Calculated properties

- HfCp(NMe2)3 adsorbed on bare Ta(110), coverage 0.81 per nm², intact: r2SCAN+rVV10 (remark: partly dissociated, with a bond stretched by over 18%) shortest Hf_ads–Ta_surf bond distance 3.01 Å, shortest C_ads–Ta_surf bond distance 2.28 Å, largest change in Hf-C bond length on adsorption 2.377 Å, largest change in Hf-N bond length on adsorption 0.153 Å, maximum adsorption-induced C–C bond length change 0.134 Å